When the Sn_Si-N_i complex in Si-I (charge 0, spin 1/2, about Cs symmetry, nucleus: Si with 4 Si at 2.29 to 2.36 Å, 2.29 Å from the atom with the most spin, mean of 2 alike) is calculated with DD-PBE0 on HSE06 geometries (remark: sensitive to the k-mesh; the isotropic part lacks core polarization), the isotropic ²⁹Si hyperfine coupling a is -14.0 MHz and the axial ²⁹Si hyperfine coupling b (A∥ = a + 2b) is -1.33 MHz.
We ran r2SCAN+rVV10//rev-vdW-DF2 on Ni(iPr-amd) adsorbed on Ni/Si-terminated NiSi(111) (iPr-amd: N,N'-diisopropylacetamidinate) (remark: the same calculation in rev-vdW-DF2 missed its lab check) and found that its formation energy (against Ni(s), CH4(g), NH3(g) and H2(g)) is 4.86 eV.
We ran HSE06 on r2SCAN geometries on a Ga atom (bonded to 4 O; to 5 O without the defect; 2.07 Å from the defect) at an O vacancy (charge +2; the missing O was bonded to 3 Ga; nearest metals Ga at 2.0 Å, Ga at 2.1 Å, Ga at 2.5 Å, In at 3.0 Å and Ga at 3.3 Å) in amorphous In-Ga oxide (In:Ga = 1:5) (remark: such values missed their lab check; a learned potential made the glass) and found that its quadrupole coupling C_Q of ⁷¹Ga is -23.7 MHz.
When gaseous Ge(OMe)2 (name: dimethoxogermanium) is calculated with binary-encounter-Bethe (BEB) theory on Hartree-Fock orbitals with an ωB97M-V threshold (remark: not checked against measurements), the total electron-impact ionization cross section at 70 eV is 11.5 Å², the total electron-impact ionization cross section at 100 eV is 11.4 Å², the total electron-impact ionization cross section at 200 eV is 9.28 Å², the total electron-impact ionization cross section at 500 eV is 5.55 Å² and the total electron-impact ionization cross section at 1000 eV is 3.38 Å².
When the aqueous cleavage of the Si-H bond of Si(SiH3)(CH3)(OH)-H (a cluster model of silicon with carbon) by HF (explicit solvation by 3 further H2O, 1 mol dm⁻³ etchant, by an associative mechanism) is calculated with ωB97M-V/SMD//B3LYP-D4 (remark: this method missed its lab check), the gas-phase electronic part of the Gibbs energy barrier at 25 °C is 36.6 kJ/mol, the continuum solvation part of the Gibbs energy barrier at 25 °C is -10.5 kJ/mol, the zero-point part of the Gibbs energy barrier at 25 °C is -2.8 kJ/mol, the thermal enthalpy part of the Gibbs energy barrier at 25 °C is 0.5 kJ/mol and the entropic (-TΔS) part of the Gibbs energy barrier at 25 °C is 47.2 kJ/mol.
When bare Ir(111) (0.76 nm² cell) is calculated with rev-vdW-DF2//r2SCAN+rVV10, the work function is 5.77 eV.
When a surface W atom (bonded to 10 W, and to 2 C and Ru of the adsorbate; 0.1 Å above the adsorbate-free surface's top heavy atom) beside intact adsorbed Ru(EtCp)2 on bare W(110) surface (coverage = 0.88/nm2) is calculated with PBEsol ΔSCF on r2SCAN+rVV10 geometries (remark: its lab check passed, but had no case like this; partly dissociated, with a bond stretched by over 18%), the core-level W 4f7/2 binding energy (from the Fermi level, calibrated to one measured line) is 31.41 eV and the core-level W 4f7/2 binding-energy shift (relative to the substrate's own line) is 0.02 eV.
When Mo(CO)6 adsorbed on a full inhibitor layer of 1-octanethiol (bound by OctSH + OH* → C8H17S* + H2O; 4.5 per nm²) on amorphous Al2O3 with 7.2 OH per nm² (1.11 nm² cell) is calculated with transition-state theory on ωB97M-V//r2SCAN+rVV10 (remark: not checked against measurements; one patch of a glass that a learned potential made; the slab has a lower form; with estimated vibrations), the log10 of the rate constant of molecular desorption in s⁻¹ (150 °C) is 11.5, the log10 of the rate constant of molecular desorption in s⁻¹ (250 °C) is 12.5 and the log10 of the rate constant of molecular desorption in s⁻¹ (350 °C) is 13.1.
When the reaction AlI* + F* + SiI4(g) → AlI2* + SiFI3(g) at a top Al atom (originally bonded to 5 F) on five-coordinate site of α-AlF3(01-12) (1.92 nm² supercell) is calculated with HSE06-D3(BJ)//r2SCAN+rVV10 (remark: not checked against measurements; a state may be metastable), the reaction energy of the ligand's uptake is 0.56 eV.
We ran LAK on r2SCAN geometries on a Ga atom (bonded to 6 O at 1.89 to 2.10 Å) in amorphous In-Ga-Zn oxide (In:Ga:Zn = 2:1:2) (defect-free, quenched sample 4) (remark: such values missed their lab check; a learned potential made the glass; the sign means little, as η is near 1) and found that its quadrupole coupling C_Q of ⁷¹Ga is 14.5 MHz.
We ran r2SCAN+rVV10 on r2SCAN geometries on an added Mo atom in a-SiCN:H (H content 39 at.%) (net charge +1, Fermi energy at midgap, cell average over ground-state sites) (remark: not checked against measurements; the glass is a bond-switching model; the glass settled further in some cells) and found that its solution energy (against bulk Mo) is 3.64 eV and its solution energy (against a free Mo atom) is -2.35 eV.
We ran TASK on r2SCAN geometries on R3m-structured InGaZnO4 with 7.7×10²⁰ Ta atoms per cubic centimeter in place of 6.25% of its Ga atoms (host crystal with unmixed Ga and Zn layers at its undoped r2SCAN lattice constants, regularly spaced neutral dopants, without spin-orbit effects) (remark: the same calculation in HSE06 missed its lab check) and found that its calculated change in the band gap (undoped host with as many electrons in jellium) is -0.039 eV, its rise of the absorption edge (undoped host with as many electrons in jellium) is 1.337 eV, its optical effective mass (undoped host with as many electrons in jellium) is 0.503 m_e and its unscreened plasma energy (undoped host with as many electrons in jellium) is 2.05 eV.
When the Al_i defect in 2H-AlN (ground-state configuration in each charge state) is calculated with hybrid DFT (HSE06) (remark: not checked against measurements), the change in formation energy at a hydrostatic volume change of -1.5% (charge +3, Fermi level at the valence band top) is 186 meV, the change in formation energy at a hydrostatic volume change of +1.5% (charge +3, Fermi level at the valence band top) is -183 meV, the change in formation energy at -2% biaxial strain in the (001) plane (charge +3, Fermi level at the valence band top) is -78 meV, the change in formation energy at +2% biaxial strain in the (001) plane (charge +3, Fermi level at the valence band top) is 102 meV, the change in formation energy at -1% strain under uniaxial stress along [100] in the most favourable orientation (charge +3, Fermi level at the valence band top) is -44 meV and the change in formation energy at +1% strain under uniaxial stress along [100] in the most favourable orientation (charge +3, Fermi level at the valence band top) is 17 meV.
We ran DFT (r2SCAN) on O vacancy near the amorphous SiO2/amorphous InGaZnO4 interface (at a depth of 1.6 Å in amorphous SiO2 from interface 1, with 2 Si and 1 Zn nearest neighbors) (remark: one site in one model; one charge is only metastable; the same calculation in HSE06 missed its lab check) and found that its transition level above valence band of amorphous InGaZnO4 (+2/0) is 2.22 eV.
When ruthenium impurity atoms dissolved in cubic Cu (Fm-3m) is calculated with PBEsol on r2SCAN geometries (remark: the same calculation in r2SCAN missed its lab check on differences between solutes), the equilibrium activation energy of diffusion by vacancies, from its most stable site is 2.54 eV.
We ran DFT (r2SCAN) on GaN (P63mc) (wurtzite structure, in compression along [0001], other stresses relaxed) and found that its transverse strain (perpendicular to the load and to [2-1-10], at 0.8% compressive strain) is 0.2 %, its transverse strain (perpendicular to the load and to [2-1-10], at 2% compressive strain) is 0.4 %, its transverse strain (perpendicular to the load and to [2-1-10], at 4% compressive strain) is 0.9 %, its transverse strain (perpendicular to the load and to [2-1-10], at 6% compressive strain) is 1.4 %, its transverse strain (perpendicular to the load and to [2-1-10], at 8% compressive strain) is 2.0 % and its transverse strain (perpendicular to the load and to [2-1-10], at 10% compressive strain) is 2.6 %.
When the mean line of the regular O atoms inside the amorphous SiO2 in a stack of nitrided SiO2 on Si(001) is calculated with PBEsol ΔSCF on HSE06 geometries (remark: one small model of the interface), the core-level O 1s binding energy (from the valence band maximum of Si, calibrated to one measured line) is 532.69 eV.
When a 0°-aligned heterobilayer with a MoS2 bottom layer, a WS2 top layer and the stacking sequence AbA CaC (stacking written from the bottom layer up, anion sites capitalized, lattice mismatch fully accommodated by strain, field-effect doping with two symmetric gates, 300 K electronic temperature, no relaxation upon doping) is calculated with rev-vdW-DF2 with spin-orbit coupling (remark: not checked against measurements), the electronic free energy relative to AbA BcB stacking with 3×10¹³ holes per cm² is -0.85 meV per unit cell, the electronic free energy relative to AbA BcB stacking with 1×10¹³ holes per cm² is -1.01 meV per unit cell, the electronic free energy relative to AbA BcB stacking with 0.3×10¹³ holes per cm² is -1.07 meV per unit cell, the electronic free energy relative to AbA BcB stacking with no carriers is -1.09 meV per unit cell, the electronic free energy relative to AbA BcB stacking with 0.3×10¹³ electrons per cm² is -0.98 meV per unit cell and the electronic free energy relative to AbA BcB stacking with 1×10¹³ electrons per cm² is -0.79 meV per unit cell.
We ran unimolecular rate theory on CCSD(T)//PBE0-D3(BJ) on gaseous Al(CH3)2Cl (10 Pa mixed with 100 Pa of N2) (remark: the same calculation in ωB97M-V missed its lab check on main-group rates; faster routes may be missing) and found that its log10 of an upper bound on the total one-step unimolecular decomposition rate in s⁻¹ (100 °C) is -32.6, its log10 of an upper bound on the total one-step unimolecular decomposition rate in s⁻¹ (200 °C) is -20.6, its log10 of an upper bound on the total one-step unimolecular decomposition rate in s⁻¹ (300 °C) is -13.8, its log10 of an upper bound on the total one-step unimolecular decomposition rate in s⁻¹ (400 °C) is -9.1 and its temperature at which an upper bound on the total one-step unimolecular decomposition rate reaches 0.01 s⁻¹ is 645 °C.
When the reaction H* + H* → H2(g) (recombinative desorption) at neighbouring atoms of two dimers in one row (Si-H and Si-H) on H-terminated Si(001)-(2×1) with a single P atom as the dimer partner of the first atom (no H bonded to P, surface unit cell of 2.36 nm²) is calculated with rev-vdW-DF2//r2SCAN+rVV10 (remark: r2SCAN+rVV10 missed its lab check on barriers), the activation barrier is 2.09 eV, the reverse barrier (from the adsorbed products) is -0.09 eV and the overall barrier (largest rise from any state to a later one, desorption included) is 2.25 eV.
We ran harmonic transition-state theory on optB88-vdW//rev-vdW-DF2 on surface decomposition of CH3F* to CH3* + F* on the Al termination of RuAl(100) (remark: the same calculation in rev-vdW-DF2 missed its lab check on barriers; a structure isn't fully relaxed) and found that its log10 of the forward rate constant in s⁻¹ (200 °C) is 11.0, its log10 of the forward rate constant in s⁻¹ (300 °C) is 11.4, its log10 of the forward rate constant in s⁻¹ (400 °C) is 11.6, its log10 of the backward rate constant in s⁻¹ (300 °C, per site at unit coverages) is -14.3 and its log10 of the reaction probability per collision from the gas (300 °C) is -0.8.
When one added water molecule (whole or as two hydroxyls) in amorphous Ga-Zn oxide (Ga:Zn = 2:1) (at a site beside a void where it rests at charge 0 as two hydroxyls, with O bonded to Zn at 1.99 Å, Zn at 2.00 Å, Zn at 2.18 Å, and O bonded to Zn at 2.01 Å, Zn at 2.04 Å, Ga at 2.12 Å) is calculated with HISS (remark: a learned potential made the glass; not checked against measurements, and a related check on crystals missed; one site in one model), the energy as two hydroxyls less that as the whole molecule is -1.25 eV.
When one Cl2 molecule in densified SiO2 glass (static, min.-energy site, 1 cell, d(center–nearest atom) = 2.48 Å in pristine glass, min. contact d(Cl···O) = 2.61 Å) is calculated with r2SCAN+rVV10 (remark: the glass is a bond-switching model; for the intact gas, which may also react with the glass), the Bader charge of the molecule is -0.02 e, the bond length in the molecule is 1.969 Å, the largest displacement of an atom of the glass is 0.38 Å and the strain energy of the glass is 0.31 eV.
When Ba-doped antipolar orthorhombic Pbca HfO2 with 3.12% Ba on the cation sites and 1.56% charge-compensating O vacancies on the O sites (epitaxially strained to the (001) plane of the polar phase at 0% biaxial strain, in its own lowest-energy orientation, single Hf31BaO63 SQS) is calculated with DFT (LDA) (remark: not checked against measurements), the shortest edge of the pseudocubic cell is 4.979 Å, the middle edge of the pseudocubic cell is 5.020 Å and the longest edge of the pseudocubic cell is 5.202 Å.